HCOO* dissociation to HCO* + O* at the (111) surface of molybdenum | rev-vdW-DF2 | C-O distance in the transition state (breaking bond): 1.87 Å | magnitude of the transition state's imaginary frequency (rigid slab): 259 cm-1 | net Bader charge on the adsorbate in the transition state: -1.48 e | zero-point correction to the forward barrier: -0.10 eV
elementary step *CH3O → *CH3 + *O on the Ni/Si-terminated (010) facet of NiSi in the cell setting with b < a < c | rev-vdW-DF2 | C-O distance in the transition state (breaking bond): 2.29 Å | magnitude of the transition state's imaginary frequency (rigid slab): 238 cm-1 | net Bader charge on the adsorbate in the transition state: -1.35 e | zero-point correction to the forward barrier: -0.16 eV
the reaction HCOOH* → HCO* + OH* on Ru(0001) precovered with 1.9 (EtCp) per nm², 1.59 nm² cell | rev-vdW-DF2 | C-O distance in the transition state (breaking bond): 1.97 Å | magnitude of the transition state's imaginary frequency (rigid slab): 271 cm-1 | net Bader charge on the adsorbate in the transition state: -0.85 e | zero-point correction to the forward barrier: -0.04 eV
dissociation of adsorbed CHCO into adsorbed CHC and O on O-precovered Rh(111) (6.0 O atoms per nm²), surface cell area 1.01 nm² | rev-vdW-DF2 (remark: the barrier may be too high, as the path starts above the reactants' lowest state; the layer rearranges into a higher form than its reference, and a lower one may exist) | C-O distance in the transition state (breaking bond): 1.99 Å | magnitude of the transition state's imaginary frequency (rigid slab): 426 cm-1 | net Bader charge on the adsorbate in the transition state: -0.83 e | zero-point correction to the forward barrier: -0.07 eV